When unstrained BeTe (F-43m) is measured, the smallest direct gap is 4.1 eV (298 K). Within DFT-HSE06, zinc-blende BeTe (uniaxial [001] strain of +1.5%) is found to have a theoretical direct band gap of 4.457 eV.
La2SeO5 [Aem2, no. 39] (at a pressure of 2 GPa) was studied in DFT-r2SCAN, where its d_max from O to its first coordination shell equals 2.376 angstrom and its dilatation ΔV/V equals -3.052 %.
Within DFT-HSE06, SrAg2SeTe [P3m1, no. 156] is found to have a theoretical direct band gap of 1.206 eV.
Zr4SeS [C2/m] was studied in GFN1-xTB (tight binding), where its density of electronic states g(E) within roughly 0.4 eV on either side of the Fermi level equals 4.199 states/eV per atom and its excess enthalpy over a mechanical mixture of P63/mmc Zr2S and P63/mmc Zr2Se equals -5.767 meV per atom.
RhPdZnAl [P4mm] was studied in HISS, where its density of electronic states g(E) within roughly 0.2 eV on either side of the Fermi level equals 0.197 states/eV per atom and its avg. Fermi velocity vF equals 8.510 10⁵ m/s.
Within DFT-r2SCAN, Cd2Y [Fd-3m] is found to have a λ of 0.535 and an electronic mean free path at T = 300 K of 3.739 nm.
Ba2SrAs2 [P-3m1, no. 164] was studied in DFT-HSE06, where its lowest zone-center optical phonon frequency (negative if imaginary) equals 70.86 1/cm.
Within DFT-r2SCAN, ordered Cd0.25Zn0.75Se0.25Te0.75 [Amm2, no. 38] (under biaxial strain of -0.5% in the (010) plane) is found to have a theoretical E_gap of 1.37 eV.
Mg3In2Se6 [R3, no. 146] was studied in DFT-PBEsol (remark: doubtful), where its average high-frequency dielectric constant equals 6.170 and its direction-averaged n(0) equals 2.484.
Within DFT-r2SCAN, Na2PtS2 [Cmc21, no. 36] is found to have a lowest zone-center optical phonon frequency (negative if imaginary) of 28.76 1/cm, an average high-frequency dielectric constant of 5.687 and a direction-averaged n(0) of 2.385.
Within DFT-r2SCAN, MoCu4 [I4/m, no. 87] is found to have a density of electronic states g(E) within roughly 0.2 eV on either side of the Fermi level of 0.786 states/eV per atom, a direction-averaged Drude plasma frequency of 3.058 eV, an in-plane Drude plasma frequency of 2.863 eV, a Drude plasma energy ħω_p along the c axis of 3.413 eV, a directionally averaged resistivity–mean free path product of 13.57 10⁻¹⁶ Ω m² and a ρ0λ within the basal plane of 15.00 10⁻¹⁶ Ω m².
Within r²SCAN+rVV10, Pb4CGe3 [P3m1] is found to have a formation energy per atom of 0.60 eV/atom.
Sn2HfSiO8 [Cmm2, no. 35] was studied in PET-OMAD-S (machine-learned potential), where its lowest zone-center optical phonon frequency (negative if imaginary) equals 96.63 1/cm, its directionally averaged lattice thermal conductivity κL at 300 K equals 16.33 W/m·K and its mean κ_lat of the monoisotopic crystal at T = 300 K equals 16.67 W/m·K.
Within SevenNet-l3i5 (machine-learned potential), CrGaV2O8 [C2/m] is found to have a volume of 12.2 Å^3/atom.
Within DFT-PBEsol, ordered Mg0.2Cd0.2Zn0.6S [R3m, no. 160] (uniaxial ε_[1-100] = +2%, ε⊥ = 0) is found to have a mean nearest-neighbor separation of 2.362 angstrom, a shortest S–X distance (X in the first shell) of 2.320 angstrom and a d_max from S to its first coordination shell of 2.523 angstrom.
Within DFT-PBEsol, MoNi4 [I4/m, no. 87] is found to have a lowest zone-center optical phonon frequency (negative if imaginary) of 205.6 1/cm.
Within rVV10, ZrS2 [R-3m, no. 166] (under biaxial strain of +0.5% in the (0001) plane) is found to have a volume of 23.4 Å^3/atom.
ordered In0.6Al0.4P0.4Sb0.6 [R3m, no. 160] (under biaxial strain of -3% in the (0001) plane) was studied in SevenNet-0 (machine-learned potential), where its strain energy per atom equals 13.82 meV per atom and its average in-plane normal stress (+ tensile, − compressive) equals -2.598 GPa.
Within DFT-PBEsol, Al3PAs2 [P3m1, no. 156] (constrained to the Al3PSb2 lattice) (remark: without LO-TO splitting) is found to have a top zone-centre optical mode of 372 1/cm.
Ti2TaGe6 [C222] was studied in DFT-r2SCAN, where its λ equals 0.301 and its electronic mean free path at T = 300 K equals 10.32 nm.
MnGa [P213, no. 198] was studied in DFT-r2SCAN, where its unit cell dimension a equals 4.876 angstrom, its density equals 7.144 g/cm³ and its mean nearest-neighbor separation equals 2.582 angstrom.
Mg2HgZn2S5 [I-4m2] (at 1.5 GPa) was studied in DFT-r2SCAN, where its unit cell dimension a equals 3.917 angstrom, its c lattice constant equals 28.06 angstrom, its density equals 4.168 g/cm³, its mean nearest-neighbor separation equals 2.382 angstrom and its average of the 4 shortest interatomic distances from the S site equals 2.411 angstrom.
Within DFT-r2SCAN, HgRhF6 [R-3, no. 148] (remark: without LO-TO splitting) is found to have a top zone-centre optical mode of 584 1/cm.
Within DFT-HSE06, Sr6AgN [C2/m, no. 12] is found to have a theoretical E_gap of 0.00 eV.